Calculated properties

Q: What does r2SCAN+D4 give for MgAg2SiS4 [I-42m]?
A: The calculated largest energy gap near the Fermi level is 2.022 eV and the calculated E<sub>gap</sub> (HOMO-LUMO) is 2.022 eV.

Task: estimate the PET-OMat-S (machine-learned potential) result for tetragonal MnFe<sub>2</sub>Ni [P4mm].
Answer: E<sub>f</sub> 0.02 eV atom⁻¹